At the PET-MAD-S 1.6 (machine-learned potential) level, AgMgBa (I4/mmm) shows a formation energy of -0.22 eV/atom.